Simulation summary

When the (110) surface of NbMoGeSi3 [P4mm] is calculated with DFT-r2SCAN, the E_vac − E_F is 4.1 eV.

We ran DFT-r2SCAN on ZrSi (1 1 2) [I4₁/amd] and found that its E_vac − E_F is 4.2 eV.

We ran DFT-r2SCAN on Co₂FeSi₆ (101̄1) [P3̄m1] and found that its E_vac − E_F is 5.1 eV.

We ran DFT-r2SCAN on the (100) surface of L10 CoNi [P4/mmm] and found that its E_vac − E_F is 4.5 eV.